DFT results

- diamond cubic Si (Fd-3m), Co on Si's site, charge 0, spin 1/2, about C3v symmetry, nucleus: Si with 4 Si at 2.35 to 2.36 Å, 5.91 Å from the atom with the most spin, mean of 3 alike: r²SCAN on HSE06 geometries (remark: not fully relaxed; may be spin-contaminated) net unpaired spin inside the atomic Voronoi polyhedron 0.018 electrons